rev-vdW-DF2 run on AlCpI adsorbed on Al-terminated θ-CuAl2(001) finished: shortest Al_ads–Al_surf distance = 2.63 Å, minimum bond length from adsorbed-species iodine to surface aluminum = 2.75 Å, d_max(Al-C) within the adsorbate = 2.42 Å, longest C-C bond length in the adsorbate = 1.43 Å, intramolecular Al–I bond length of the adsorbed species = 2.98 Å
rev-vdW-DF2 run on AlHCl adsorbed on Al-terminated γ-TiAl(110) (remark: some starts fell apart, so it may be short-lived) finished: shortest Al_ads–Al_surf distance = 2.59 Å, minimum bond length from adsorbed-species aluminum to surface titanium = 2.61 Å, minimum bond length from adsorbed-species hydrogen to surface aluminum = 1.74 Å, intramolecular Al–Cl bond length of the adsorbed species = 2.14 Å, intramolecular Al–H bond length of the adsorbed species = 1.80 Å
rev-vdW-DF2 run on Al(C2H5)Br adsorbed on the Al/Sc-terminated Al3Sc(111) surface finished: shortest Al_ads–Al_surf distance = 2.65 Å, minimum bond length from adsorbed-species aluminum to surface scandium = 3.01 Å, minimum bond length from adsorbed-species bromine to surface scandium = 2.77 Å, intramolecular Al–Br bond length of the adsorbed species = 2.46 Å, intramolecular Al–C bond length of the adsorbed species = 1.98 Å, intramolecular C–H bond length of the adsorbed species = 1.10 Å
rev-vdW-DF2 run on surface-bound AlHI on aluminum-terminated Al3Ta(110) finished: shortest Al_ads–Al_surf distance = 2.62 Å, minimum bond length from adsorbed-species aluminum to surface tantalum = 2.63 Å, minimum bond length from adsorbed-species hydrogen to surface aluminum = 1.81 Å, intramolecular Al–H bond length of the adsorbed species = 1.76 Å, intramolecular Al–I bond length of the adsorbed species = 2.53 Å
rev-vdW-DF2 run on AlH(Me-amd) adsorbed on Al-terminated RuAl(100), Me-amd: N,N'-dimethylacetamidinate (remark: some starts fell apart, so it may be short-lived) finished: shortest Al_ads–Al_surf distance = 2.54 Å, minimum bond length from adsorbed-species aluminum to surface ruthenium = 2.94 Å, minimum bond length from adsorbed-species nitrogen to surface aluminum = 2.06 Å, minimum bond length from adsorbed-species hydrogen to surface aluminum = 1.76 Å, intramolecular Al–N bond length of the adsorbed species = 2.06 Å, d_max(C-N) within the adsorbate = 1.48 Å